Simulation summary

- LaRhIn intermetallic (#189), (10-10) slab, film thickness 13.1 Å: HSE06 hybrid DFT computed bandgap energy 0.0 eV
- Na2CdSiSe4 (I-42m): HSEsol computed bandgap energy 2.8 eV
- HfSeHI (#160): HSE06+D3 computed bandgap energy 2.5 eV
- Hf2Zr7TiZn10 intermetallic (#107): r2SCAN meta-GGA computed bandgap energy 0.0 eV
- ScPt2Zn intermetallic (#123), (110) slab, film thickness 4.7 Å: HSE06 hybrid DFT computed bandgap energy 0.0 eV
- hafnium niobium carbide Hf2NbC3 (#164): HSE06 hybrid DFT computed bandgap energy 0.0 eV
- Zn3CdSi4As8 (#5): r2SCAN meta-GGA computed bandgap energy 1.4 eV
- Ta3Mo2Fe intermetallic (#123), (110) slab, film thickness 8.9 Å: HSE06 hybrid DFT computed bandgap energy 0.0 eV
- Mg2Zn3SSe4 (#160), (11-20) slab, film thickness 8.0 Å: HISS computed bandgap energy 3.7 eV
- MgMnAu2 intermetallic (#123), (110) slab, film thickness 9.1 Å: mBEEF computed bandgap energy 0.0 eV
- ScZr4Co5 intermetallic (#123), (101) slab, film thickness 9.2 Å: HSE06 hybrid DFT computed bandgap energy 0.0 eV
- BaAg2GeS4 (I222), (001) surface, 11.9 Å film: HSE06 hybrid DFT computed bandgap energy 2.3 eV; vs experiment: bulk BaAg2GeS4 (tetragonal, I-42m): band gap = 2.02 eV
- In5P2As2Sb (#8): HSE06 hybrid DFT computed bandgap energy 0.4 eV
- cobaltite (CoAsS): HSE06 hybrid DFT computed bandgap energy 1.8 eV; vs experiment: band gap = 0.5 eV (cobaltite)
- PtPd8 intermetallic (#139), (001) slab, film thickness 3.9 Å: r2SCAN meta-GGA computed bandgap energy 0.0 eV
- scandium tantalum niobium oxide Sc2TaNbO8 (#3): PBE0 computed bandgap energy 6.0 eV